Computed values

Q: What does r2SCAN give for orthorhombic AlPdSr (space group Pbcm)?
A: The shear modulus is 25 GPa and the Young's modulus is 64 GPa.